According to r2SCANh, NdHI2 in P6_3/mmc (+2.25% shear strain between [11-20] and [0001]) has a largest spin moment on one atom of 2.717 μB.
According to r2SCAN, CuNiHf in I4mm has a lowest optical phonon at the zone centre (negative if imaginary) of 168.4 cm⁻¹.
According to r2SCAN, ZnAgIn2 in P4mm has a resistivity times mean free path, ρλ (along c) of 11.10 10⁻¹⁶ Ω m².
According to PBEsol, SnCu2S3 in Imm2 (at 3 GPa) (remark: without LO-TO splitting) has a top optical phonon of 358 cm-1.
At the r2SCAN+rVV10+SOC level, Pb3HgSe4 in P-43m shows a volume of 36.4 Å³/atom.
According to PBEsol, ordered Hg0.375Cd0.625S in R3m (remark: without LO-TO splitting) has a top optical phonon of 292 cm-1.
At the PBEsol level, AgCu2Sr2 in Immm shows a density of states within about 0.2 eV of the Fermi level of 0.552 states/eV per atom, a shear modulus (Hill average) of 15.77 GPa, a Young's modulus (Hill average) of 42.42 GPa, a Drude plasma energy (mean over directions) of 3.854 eV, a resistivity times mean free path, ρλ (mean over directions) of 17.96 10⁻¹⁶ Ω m² and a Poisson's ratio (Hill average) of 0.345.
According to PBEsol, Ca2SbI in R-3m has a lowest optical phonon at the zone centre (negative if imaginary) of 51.97 cm⁻¹, a mean electronic relative permittivity of 7.254, a mean linear thermal expansion coefficient at 300 K of 23.15 10⁻⁶/K, a thermal expansion coefficient across the c axis at 300 K of 19.74 10⁻⁶/K, a thermal expansion coefficient along the c axis at 300 K of 29.98 10⁻⁶/K and a mean Grüneisen parameter at 300 K of 1.590.
At the LDA level, ordered LaIn0.5Al0.5 in Fm-3m shows a volume of 27.8 Å³/atom.
At the PBEsol level, Ba2AsTaO6 in Fm-3m shows a mean electron mass of 0.67 m_e.
According to PBEsol, AgSbSe3 in Cmcm has a density of states within about 0.2 eV of the Fermi level of 0.211 states/eV per atom, a shear modulus (Hill average) of 14.16 GPa, a Young's modulus (Hill average) of 39.27 GPa, a Poisson's ratio (Hill average) of 0.387, a longitudinal speed of sound in a polycrystal of 3.432 km/s and a transverse speed of sound in a polycrystal of 1.474 km/s.
According to G0W0+BSE, Nb2Ba2O7 in C2/m (+3% uniaxial strain along [010], other dimensions held) has a binding energy of the lowest direct exciton of 1.670 eV, an energy of the lowest bright exciton of 4.287 eV and a refractive index at 589 nm with excitons of 1.886.